Simulation summary

1. (110) zinc-blende GaP surface in F-43m, t_film = 9.6 Å: RPBE E_vac − E_CBM 4.1 eV [lab value: electron affinity = 3.45 eV (single crystal, (110) face, cleaved surface, approximate preliminary value, photoemission)]
2. (010) Ta2O5 surface in Pmmn, t_film = 13.0 Å: vdW-DF E_vac − E_CBM 4.5 eV [lab value: Ta2O5 (phase not stated): electron affinity = 3.3 eV]
3. Ge3Sn in R3m, (11-20) surface, 4.2 Å film, hydrogen-capped: PBE E_vac − E_CBM 3.4 eV
4. (11-20) AgNaClBr surface in R3m, t_film = 4.1 Å: PBE E_vac − E_CBM 3.5 eV